Calculated properties

A surface Cu atom (bonded to 8 Cu, and to O of the adsorbate; 0.1 Å above the adsorbate-free surface's top heavy atom) beside intact adsorbed EtOH on bare (100)-oriented copper surface (coverage = 0.99/nm2) was studied in RPBE ΔSCF on r²SCAN+rVV10 geometries, where its binding energy of the Cu 2p3/2 photoemission line (zero at the Fermi level, calibrated using one measured line) equals 932.33 eV and its XPS chemical shift of Cu 2p3/2 from the substrate component equals -0.48 eV.